Computed values

SevenNet-l3i5 (machine-learned potential) run on CoZrP [P-62m, hexagonal] finished: incompressibility = 177 GPa